Simulation summary

When Bi₂S₂Se in R3̄m, #166 is calculated with HSE06+D3(BJ), the elastic constant C13 is 25.58 GPa, the elastic constant C33 is 49.14 GPa, the elastic constant C44 is 28.61 GPa and the ν (Hill average) is 0.245. We ran PBEsol on Ga5BN6 in P3m1 and found that its elastic constant C13 is 98.96 GPa, its elastic constant C33 is 463.8 GPa, its elastic constant C44 is 90.10 GPa and its ν (Hill average) is 0.402. When PbB₂SiO₆ in R3̄, #148 is calculated with HSE06, the elastic constant C13 is 93.21 GPa, the elastic constant C33 is 147.2 GPa, the elastic constant C44 is 41.99 GPa, the ν (Hill average) is 0.295, the longitudinal sound speed in the polycrystalline material is 6.466 km/s and the transverse sound velocity vt of the polycrystalline aggregate is 3.487 km/s. We ran HSE06 on TlRbGe₂Cl₆ in R3, #146 and found that its elastic constant C13 is 1.25 GPa, its elastic constant C33 is 2.58 GPa, its elastic constant C44 is 3.18 GPa, its ν (Hill average) is 0.237, its longitudinal sound speed in the polycrystalline material is 1.272 km/s and its transverse sound velocity vt of the polycrystalline aggregate is 0.747 km/s.